{"formula": "InSb", "case": "rhodium substituting for indium", "xc": "HSE", "distance between Rh and its nearest neighbor Sb in the 0 charge state [Å]": 2.54, "off-centre displacement of the Rh atom at charge 0 [Å]": 0.19}